First-principles data

formula & space group & system & method & remark & ΔE$_f$ [eV] \\
\hline
Pb4Se3Te & I4/mmm & neutral H interstitial, 40-atom cell, from the pure elements & PBEsol & doubtful & 0.73 \\